Computed values

Task: estimate the r²SCAN result for InIr2Y2 in Immm.
Answer: formation enthalpy -0.86 eV atom⁻¹

Task: estimate the r2SCAN+rVV10 result for CdNbPt2 in P4/mmm.
Answer: formation enthalpy -0.61 eV atom⁻¹

Task: estimate the PET-MAD-S 1.6 (machine-learned potential) result for MgSrZn5 in I-4m2.
Answer: formation enthalpy -0.21 eV atom⁻¹

Q: What does PBEsol+D3 give for Cd2AsBr in I-42d?
A: The formation enthalpy is -0.36 eV atom⁻¹.